Computed values

M'-type TaLuO4 | r²SCAN | density of states effective mass for electrons 3.7 m_0 | conduction-band effective DOS at 300 K 1.8e+20 per cm³ | energy separation to the next conduction band 0.11 eV | effective mass of a hole (m*h) 2.7 m_0 | hole density-of-states effective mass 3.8 m_0 | valence band effective density of states Nv at 300 K 1.9e+20 per cm³